Calculated properties

Q: What does rev-vdW-DF2 give for the splitting of surface-bound SiHCl3 into surface-bound SiCl3 and H on the Co/Si-terminated (100) face of CoSi already carrying 4.3 PF3 adsorbates per square nanometer (1.17 nm² cell)?
A: The length of the breaking Si-H bond in the transition state is 2.21 angstrom, the modulus of the imaginary harmonic frequency of the transition structure on a rigid slab is 333 cm-1, the net Bader charge of the adsorbate at the transition state is -0.19 e and the ZPE difference between transition state and initial state is -0.08 eV.

Task: estimate the rev-vdW-DF2 result for Si3H8* ⟶ SiH3SiH2SiH2* + H* on a 5.1 nm⁻² F-precovered, Si-terminated IrSi(011) surface (b < a < c) (1.57 nm² cell).
Answer: length of the breaking Si-H bond in the transition state 1.71 angstrom, modulus of the imaginary harmonic frequency of the transition structure on a rigid slab 109 cm-1, net Bader charge of the adsorbate at the transition state 0.30 e and ZPE difference between transition state and initial state 0.02 eV